{"formula": "bare Ru(0001) versus methylated amorphous SiO2 (a model of SiOCH), with 2.8 Si-CH3 and 1.4 OH per nm²", "case": "initial uptake of tricarbonyl(1,3-cyclohexadiene)ruthenium after the inhibitor bis(dimethylamino)dimethylsilane (100 Pa; a full layer wherever it stays), precursor at 10 Pa", "xc": "transition-state theory on rev-vdW-DF2//r2SCAN+rVV10 (no better than guessing on published processes)", "remark": "this method missed its lab check on sticking probabilities; first steps on ideal surfaces, not a film's selectivity; one patch of a glass that a learned potential made; the slab may have a lower form; this approach missed its lab check on selectivity; uptake on Ru(0001) is rough; uptake on SiOCH may be too high", "log10 of the uptake rate on Ru(0001) over that on SiOCH (150 °C)": 7.1, "log10 of the uptake rate on Ru(0001) over that on SiOCH (250 °C)": 5.6, "log10 of the uptake rate on Ru(0001) over that on SiOCH (350 °C)": 4.6}